Simulation summary

Calculations on the reaction Si2H6(g) → Si2H5* + H* (dissociative adsorption) at two neighbouring atoms of a step's edge (bare Si and bare Si) on otherwise H-terminated Si(001)-(2×1) with nonrebonded SB steps (4.73 nm² simulation cell) with RPBE//r2SCAN+rVV10 (remark: not checked against measurements) yield a reactant adsorption energy (negative if bound) of 0.42 eV and a reaction energy relative to the separated reactants of -1.60 eV.